DD-r2SCAN gives Ge on Ga's site next to a vacancy of N in wurtzite GaN [P63mc] (net spin 0 μB at charge +2 and 1 μB at charge +1, in a metastable form at charge +1) (remark: the pair isn't bound at some charges; such values missed their lab check) a Franck–Condon energy EFC in final charge state +2, from the ground-state geometry of initial charge state +1 of 0.78 eV, a mean number of phonons emitted (Huang–Rhys factor) on relaxing in charge state +2 from the charge +1 geometry of 35, an energy of the effective phonon mode at charge +2, 1D configuration coordinate for the +2/+1 transition of 19 meV, a Franck–Condon energy EFC in final charge state +1, from the ground-state geometry of initial charge state +2 of 0.82 eV, a mean number of phonons emitted (Huang–Rhys factor) on relaxing in charge state +1 from the charge +2 geometry of 34 and an energy of the effective phonon mode at charge +1, 1D configuration coordinate for the +2/+1 transition of 21 meV.